Simulation summary

Formula & Symmetry & Case & Method & Remark & Work function [eV] \\
\hline
rhombohedral ScNbPS2 & R3m, rhombohedral & 2D sheet, 2 layers & DFT (PBE) & doubtful & 6.4 \\